Crystal; Case; Method; Remark; dTS(Al-C), breaking bond [angstrom]; Absolute value of the transition-state imaginary frequency, frozen slab [cm^-1]; net adsorbate charge at the transition state from Bader analysis [e]; Zero-point energy contribution to the forward activation barrier [eV]
reaction Al(CH3CH(CH2)CH3)2* → Al(CH3CH(CH2)CH3)* + CH3CH(CH2)CH3* on Al/Cu-terminated θ-CuAl2(101); -; rev-vdW-DF2; -; 2.67; 55; 0.13; -0.02
AlH(CH3)2* → AlH(CH3)* + CH3* on Al-terminated RuAl(100) with 6.5 CH3 nm⁻² preadsorbed; 1.07 nm² surface supercell; rev-vdW-DF2; the layer rearranges into a higher form than its reference, and a lower one may exist; 3.55; 155; -0.42; -0.07